Formula & Case & Theory & Remark & Stable charge with the Fermi level at the VBM of Si0.25Ge0.75 [e] & Stable charge with the Fermi level at the CBM of Si0.25Ge0.75 [e] \\
\hline
near-interface Ge vacancy, SiO₂ on relaxed (001) Si₀.₂₅Ge₀.₇₅ & 3.3 Å into the Si0.25Ge0.75 from interface 2, at a site bonded to 3 Ge + 1 Si & HISS & one site in one model; shallow levels aren't counted; the defect moves or rebonds away from this site; a nearby site is lower; a lower state of another sort isn't counted; its rebonding leaves an atom further out short of a bond & 0.00 & -4 \\